A N-for-O substitution neighboring a F-for-O substitution (N_{O}–F_{O}) in rutile SnO₂ (orthorhombic C_2v center, charge q = 0) was studied in HSE06 at r2SCAN's lattice, where its average distance between the defect N atom and 3 neighboring Sn atoms equals 2.003 Å and its shortest F–Sn bond length at the defect equals 2.116 Å.